Simulation summary

We ran r2SCANh on Ag14BiIn7Ga6O28 (P-3) and found that its calculated band gap including spin-orbit coupling is 1.65 eV, its density is 7.37 g/cc and its energy above the convex hull of competing phases is 53 meV per atom. When K2NaSc9In6Se18 (Cmcm) is calculated with HSE06, the calculated band gap including spin-orbit coupling is 1.05 eV. When Cs16Ag7Bi8GaCl48 (Fm-3m) is calculated with HSEsol, the calculated band gap including spin-orbit coupling is 1.78 eV, the density is 4.25 g/cc and the energy above the convex hull of competing phases is 21 meV per atom. We ran HSE06 on TlTi8Sn7F48 (P4/mmm) and found that its calculated band gap including spin-orbit coupling is 2.14 eV. We ran LAK on Ba24Ca47Si3P46 (P31m) and found that its calculated band gap including spin-orbit coupling is 0.96 eV. We ran r2SCANh on Mg16Sb8N23F (P1) and found that its calculated band gap including spin-orbit coupling is 2.37 eV, its density is 4.38 g/cc and its energy above the convex hull of competing phases is 30 meV per atom. When NaLi6Pb8Cl24 (C2) is calculated with HSEsol, the calculated band gap including spin-orbit coupling is 1.53 eV, the density is 4.00 g/cc and the energy above the convex hull of competing phases is 63 meV per atom. We ran HSE06 on Sr12Ca4BiAs3Te10 (Pm) and found that its calculated band gap including spin-orbit coupling is 1.53 eV. When Hf7WO16 (P1) is calculated with HSE06, the calculated band gap including spin-orbit coupling is 2.81 eV. When Lu17Ga18HfO53N (P3m1) is calculated with HSE06, the calculated band gap including spin-orbit coupling is 3.46 eV. We ran HSE06 on lanthanum tantalate (LaTaO4) (Pbcm) and found that its calculated band gap including spin-orbit coupling is 4.19 eV. When Rb12Zn17GeS24 (C2) is calculated with HSE06, the calculated band gap including spin-orbit coupling is 2.55 eV. When CeSc3In4(BO3)8 (R-3) is calculated with HSE06, the calculated band gap including spin-orbit coupling is 3.35 eV, the density is 4.68 g/cc and the energy above the convex hull of competing phases is 23 meV per atom. When OsNb8Mo3O32 (P1) is calculated with HSE06, the calculated band gap including spin-orbit coupling is 1.56 eV, the density is 4.71 g/cc and the energy above the convex hull of competing phases is 31 meV per atom. We ran r2SCANh on Ga15Al16Ge2As31 (R3m) and found that its calculated band gap including spin-orbit coupling is 0.75 eV, its density is 4.50 g/cc and its energy above the convex hull of competing phases is 28 meV per atom. When Li2ZnZr2N4 (Pm) is calculated with HSE06, the calculated band gap including spin-orbit coupling is 2.58 eV and the energy above the convex hull of competing phases is 34 meV per atom.